{"compound": "w-aluminum nitride", "system": "Mo atom occupying an Al lattice site, q = -1, 4 unpaired spins", "method": "r2SCAN", "distance from Mo to N (the nearest N) [Å]": 2.07, "distance from Mo to N (the 2nd nearest N) [Å]": 2.11, "distance from Mo to N (the 3rd to 4th nearest N) [Å]": 2.18}
{"compound": "clean β-Ga₂O₃(010) surface", "system": "etch step Cl2(g) → Cl (on 1 O) + Cl (on 2 Ga), with the surface's O-Ga formed (Cl2 breaking its Cl-Cl bond), 1.37 nm² surface cell", "method": "transition-state theory on r²SCAN+rVV10", "remark": "not checked against measurements; the surface is metastable, as it has a lower form", "log10 of the rate constant of crossing the barrier in s⁻¹ (from the adsorbed state, 25 °C)": 10.9, "log10 of the rate constant of crossing the barrier in s⁻¹ (from the adsorbed state, 250 °C)": 11.4, "log10 of the rate constant of crossing the barrier in s⁻¹ (from the adsorbed state, 600 °C)": 11.6}
{"compound": "non-crystalline ZrSiO₄", "system": "one Ne atom, deepest energy well in a single cell, centered 2.82 Å from the closest atom of the undisturbed matrix, with a closest contact of 2.83 Å between Ne and O", "method": "rev-vdW-DF2 on r²SCAN+rVV10 geometries", "remark": "not checked against measurements; a learned potential made the glass", "solution energy (from the free gas, negative if bound) [eV]": -0.09}
{"compound": "hydroxylated anatase TiO2(001), with 4.7 terminal OH per nm²", "system": "reaction O-H* + Si2Cl6 → O-Si(SiCl3)Cl2* + HCl (first ligand exchange; SiCl3 = trichlorosilyl), 1.28 nm² cell", "method": "r²SCAN+rVV10", "remark": "not checked against measurements; a more strongly bound state lies off this path", "adsorption energy before reaction (negative if bound) [eV]": -0.64}
{"compound": "In-Ga-O in the amorphous phase (In:Ga at. ratio 2:1)", "system": "O atom (neighbours Ga at 1.86 Å (which has 4 O), Ga at 2.08 Å (4 O), In at 2.13 Å (5 O), In at 2.47 Å (6 O); 2.46 Å from the defect) at an O vacancy (charge 0; the missing O was bonded to 1 In and 2 Ga; nearest metals In at 1.8 Å, Ga at 1.8 Å, Ga at 2.7 Å, Ga at 3.0 Å and In at 3.6 Å), broadening of 1 eV, energy axis shifted so the ZnO peak matches experiment", "method": "LAK with a full core hole on r²SCAN geometries", "remark": "not checked against measurements; a learned potential made the glass; the structure isn't a minimum in HSE06; it may ionize in a larger cell", "peak cross-section of the O K-edge absorption (1st of 3 peaks) [Mb]": 0.95, "peak cross-section of the O K-edge absorption (2nd of 3 peaks) [Mb]": 0.77, "peak cross-section of the O K-edge absorption (3rd of 3 peaks) [Mb]": 0.80}
{"compound": "heavily V-doped ZnO (P6₃mc) at a doping level of 5.9×10²⁰ cm⁻³ (1.39% of Zn replaced)", "system": "regularly spaced neutral dopants, constrained to the pristine r2SCAN cell", "method": "r2SCAN", "remark": "not checked against measurements", "change from spin-orbit coupling in the Fermi level's depth in the band (undoped host with as many electrons in rigid bands) [eV]": 0.000}
{"compound": "wurtzite-phase Al₀.₆₇Sc₀.₃₃N(0001) layer between two aluminum (111) contacts held at the same potential", "system": "8 cation planes thick, ordered alloy with zigzag chains of the rarer cation, fcc Al strained to fit the film, abrupt single-domain model, polarized from bottom to top, with one N moved from the film's outermost layer into the electrode at the top interface, one per 55 Å², neutral cell, planes counted from the interface that the polarization points away from", "method": "r²SCAN+rVV10", "remark": "not checked against measurements; an electrode reconstructed", "defect-induced band shift relative to the Fermi level in cation plane 7 [eV]": -0.20, "defect-induced band shift relative to the Fermi level in cation plane 8 [eV]": -0.12}
{"compound": "formation of cyclo[C(CH₂CH₃)CH₂CH₂CHCH]* and H* from cyclo[C(CH₂CH₃)CH₂CH₂CH₂CH]* on the Rh(100) facet", "method": "r²SCAN+rVV10//rev-vdW-DF2", "remark": "the same calculation in rev-vdW-DF2 missed its lab check", "activation barrier from the adsorbed reactant [eV]": 0.28, "energy of the transition state relative to the gas-phase reactant [eV]": -1.76}
{"compound": "stibnite Sb2S3", "space_group": "Pnma", "system": "Ca on Sb's site, on the 4c site with 6 S neighbours at a mean 2.84 Å", "method": "DD-RSH-CAM", "distance from the Ca atom to its nearest neighbour, S (charge +1) [Å]": 2.79, "displacement of the Ca atom from the lattice site (charge +1) [Å]": 0.71, "distance from the Ca atom to its nearest neighbour, S (charge -1) [Å]": 2.82, "displacement of the Ca atom from the lattice site (charge -1) [Å]": 0.40}
{"compound": "bare (100)-oriented germanium surface with asymmetric dimers in a primitive (2×2) pattern", "system": "N atom (bonded to 2 C and Hf, and to Ge of the surface; one of 2 alike) of intact adsorbed Hf(NMe2)4, surface coverage 0.78 nm⁻²", "method": "HSE06 ΔSCF on r²SCAN+rVV10 geometries", "remark": "not checked against measurements", "core-level N 1s binding-energy shift (relative to N bonded to 2 C and Hf in gaseous Hf(NMe2)4) [eV]": 0.76}
{"compound": "Al3Sc", "space_group": "Pm-3m", "system": "W on Al's site at the coherent twin boundary on (111), a mirror twin", "method": "PBEsol on rescaled r²SCAN geometries (VASP)", "remark": "not checked against measurements", "segregation energy (on the site nearest the fault plane, negative if bound) [eV]": -0.092}
{"compound": "uncovered (100) face of copper", "system": "C atom (in CH3; bonded to 3 H, and to 2 Cu of the surface; one of 2 alike) of reacted InMe3 (split into CH3In (on Cu) and 2 × CH3 (on Cu)), surface coverage 0.99 nm⁻²", "method": "PBEsol ΔSCF on r²SCAN+rVV10 geometries", "remark": "not checked against measurements; other products may be lower", "core-level C 1s binding-energy shift (relative to C bonded to 3 H and In in gaseous InMe3, after adding the adsorbate-free surface's work function) [eV]": -1.20}
{"compound": "monoclinic hafnium oxide", "system": "W atom occupying a Hf lattice site next to a Mg atom occupying a Hf lattice site, charge +1, spin 1/2, about C1 symmetry, nucleus: W with 7 O at 1.80 to 2.24 Å, part of the defect, 3.7 Å from the atom with the most spin", "method": "PBEsol on HSE06 geometries", "remark": "this charge is never the stable one", "net spin on the atom (in its Voronoi cell) [electrons]": -0.002}
{"compound": "P42/nmc tetragonal ZrO₂:(Y,Cl), Y on 3.12% of cation sites, Cl on 1.56% of anion sites", "system": "zero external stress, random alloy modelled by one Zr₃₁YO₆₃Cl SQS", "method": "r2SCAN", "remark": "the same calculation in r2SCAN+rVV10 missed its lab check; the tetragonal cell is distorted, and is tetragonal only on average; the cell is held, and may deform if free", "mean static permittivity (at fixed strain)": 46.0, "lowest principal static permittivity (at fixed strain)": 19.5, "middle principal static permittivity (at fixed strain)": 44.5, "highest principal static permittivity (at fixed strain)": 74.1}
{"compound": "3C-silicon carbide", "system": "Ag atom occupying a Si lattice site, 3C polytype, charge -1, spin 1, about C3v symmetry, nucleus: Si with 4 C at 1.84 to 1.90 Å, 1.84 Å from the atom with the most spin, mean of 6 alike", "method": "PBEsol on HSE06 geometries", "remark": "the isotropic part lacks core polarization", "isotropic ²⁹Si hyperfine coupling a [MHz]": 4.66, "axial ²⁹Si hyperfine coupling b (A∥ = a + 2b) [MHz]": -0.31}
{"compound": "Ge- and Ti-codoped o-Hf₀.₅Zr₀.₅O₂ (Pca2₁), Ge at 3.12% and Ti at 3.12% of the cation sublattice", "system": "zero pressure, single Hf₁₅Zr₁₅GeTiO₆₄ SQS realization, uniform (no nucleation or domain walls) switching via Pbcm with through-plane O displacement past the cations", "method": "HSE06 on r²SCAN+rVV10 geometries", "calculated band gap (at the transition state) [eV]": 4.8}
{"compound": "a-Al₂O₃-coated a-InGaZnO₄", "system": "O vacancy with added 2 H (charge +2; 6.8 Å into the amorphous InGaZnO4 from the interface; nearest its centre are H at 0.5 Å, In at 1.8 Å and H at 1.9 Å) in a stack", "method": "PBEsol on HSE06 geometries", "remark": "atoms' shifts narrowly missed their lab check; one small model of the interface; includes a wider rearrangement of the stack; atoms move off their sites", "initial-state O 1s binding-energy shift caused by the defect (one atom 4.4 Å from the defect's centre) [eV]": 0.46}
{"compound": "free-standing Hf₀.₅Zr₀.₅O₂ slab (parent phase: monoclinic P21/c, orientation: (1̄11), cation layers: 6)", "system": "plane-by-plane Hf–Zr alternation, no passivation, In_Hf ×2 and V_O ×1 per 44 Å², dopants in the second cation plane", "method": "PBEsol on r²SCAN+rVV10 geometries", "remark": "not checked against measurements; includes a move of the O vacancy to the surface", "solution energy (taking up bixbyite In2O3 and giving off monoclinic HfO2) [eV per In]": 0.729, "change on doping in the vacuum-level step (face near the dopants minus far face) [eV]": -0.69}
{"compound": "In-Zn-O in the amorphous phase (In:Zn at. ratio 1:1)", "system": "O atom (bonded to 4 Zn; 3.40 Å from the defect) at an O vacancy with one H 2.3 Å away (charge -1; as H on metal; the missing O was bonded to 1 In and 3 Zn; the metals nearest to the vacant site are In at 1.9 Å, Zn at 2.0 Å, Zn at 2.2 Å, Zn at 2.2 Å and In at 3.0 Å)", "method": "r2SCAN", "remark": "not checked against measurements; a learned potential made the glass; it may ionize in a larger cell; metals trap two of the electrons, and in HSE06 such forms are almost never as stable as charge +1; without the cell's charged background, about 0.2 eV higher per unit of positive charge; with the core hole its sign may differ", "initial-state O 1s binding-energy shift (relative to its element's mean in the defect-free film) [eV]": 0.38, "initial-state O 1s binding-energy shift (relative to the same atom without the defect) [eV]": -0.03}
{"compound": "vanadium nitride (VN)", "space_group": "Fm3̄m, No. 225", "system": "(111)[112̄] shear loading, all other σij = 0", "method": "r2SCAN", "remark": "in r2SCAN the structure is unstable, or nearly so, even before it's strained", "strain normal to the plane (at 1.4% shear strain) [%]": 0.0, "strain normal to the plane (at 3.5% shear strain) [%]": 0.2, "strain normal to the plane (at 7% shear strain) [%]": 0.7, "strain normal to the plane (at 10.5% shear strain) [%]": 1.8, "strain normal to the plane (at 14% shear strain) [%]": 3.3, "strain normal to the plane (at 17.5% shear strain) [%]": 4.4}
{"compound": "surface reaction SiH₃CH₃(a) → CH₃(a) + SiH₃(a) on NiSi(010) terminated by both Ni and Si atoms (cell with b < a < c)", "method": "r²SCAN+rVV10//rev-vdW-DF2", "remark": "the same calculation in rev-vdW-DF2 missed its lab check", "activation barrier from the adsorbed reactant [eV]": 0.83, "energy of the transition state relative to the gas-phase reactant [eV]": -0.24}
{"compound": "hydroxylated α-Al₂O₃(0001) surface bearing 15.3 bridging OH per nm²", "system": "reaction O-H* + AlMe2Cl → O-AlMe2* + HCl (first ligand exchange), 1.37 nm² supercell", "method": "HSE06-D3(BJ)//r²SCAN+rVV10", "calculated gap of the thin slab with its surface states (before the step) [eV]": 5.65, "highest occupied level of the slab (before the step, relative to vacuum) [eV]": -6.33, "lowest unoccupied level of the slab (before the step, relative to vacuum) [eV]": -0.68, "calculated gap of the thin slab with its surface states (after the step, with any gaseous product gone) [eV]": 4.92, "highest occupied level of the slab (after the step, with any gaseous product gone, relative to vacuum) [eV]": -6.10, "lowest unoccupied level of the slab (after the step, with any gaseous product gone, relative to vacuum) [eV]": -1.19}
{"compound": "hydroxylated α-cristobalite SiO₂(101) (single silanols, 4.9 OH/nm²)", "system": "band of the bend of OH bonded to Si (mixed with the Si-O stretch of OH bonded to Si; motion of the slab's own bonds; the higher in wavenumber of 2 such; 4 modes per cell) at the reacting site before the step O-SiMe3* + WF6 → O-WF5* + SiMe3F (earlier: SiMe3(NMe2) binds at O-H and loses NMe2 as HNMe2), cell area 1.6 nm²", "method": "rev-vdW-DF2", "remark": "not checked against measurements", "infrared intensity (per cell, field normal to the surface) [km/mol]": 31}
{"compound": "Ni₂Al₃", "space_group": "P3̄m1, No. 164", "system": "Ta diffusion by exchange with a vacancy, substitutional on the Al site, paired with V_Al", "method": "optB86b-vdW on r²SCAN geometries", "remark": "not checked against measurements", "solute-vacancy binding energy (positive if they attract) [eV]": 0.27}